With EAM (force field), we obtain for a (010)-oriented surface of Ti2AgAl3 (Cmmm, orthorhombic) (12.4 Å slab) a surface energy σ of 1.3 J/m².
Calculations on the (010) surface of Nb3WMo6 (P21/m) (8.9 Å film) with DFT (r2SCAN) yield a surface energy σ of 2.9 J/m².
Calculations on a (100)-oriented surface of In4GaP4Sb (Imm2, orthorhombic) (8.4 Å slab) with DFT (PBEsol) yield a surface energy σ of 0.6 J/m².
Calculations on a (010)-oriented surface of LuYO4 (Cm, monoclinic) (9.1 Å slab) with DFT (PBEsol) yield a surface energy σ of 1.5 J/m².